First-principles data

1. clean TiN(100) vs. a-SiO2 with 4.1 OH/nm², initial uptake of RuO4 after the inhibitor thiophene (100 Pa; a layer with a one-molecule gap in each cell wherever it stays), at 10 Pa precursor: transition-state theory on r²SCAN+rVV10 (no better than guessing on published processes) (remark: this method missed its lab check on sticking probabilities; first steps on ideal surfaces, not a film's selectivity; one patch of a glass that a learned potential made; the limits are for a further step that takes 1 s or no time; the slab has a lower form; this approach missed its lab check on selectivity) lower limit of log10 of the uptake rate on TiN(100) over that on SiO2 (150 °C) 11.3, lower limit of log10 of the uptake rate on TiN(100) over that on SiO2 (250 °C) 10.0, lower limit of log10 of the uptake rate on TiN(100) over that on SiO2 (350 °C) 9.1, upper limit of log10 of the uptake rate on TiN(100) over that on SiO2 (150 °C) 23.4, upper limit of log10 of the uptake rate on TiN(100) over that on SiO2 (250 °C) 22.0, upper limit of log10 of the uptake rate on TiN(100) over that on SiO2 (350 °C) 21.1